LaMg5P4 in P-3m1 by r²SCAN → stiffness coefficient c11 121 GPa, stiffness coefficient c12 54.7 GPa, stiffness coefficient c13 38.4 GPa, stiffness coefficient c33 117 GPa, stiffness coefficient c44 41.1 GPa, stiffness coefficient c14 -10.9 GPa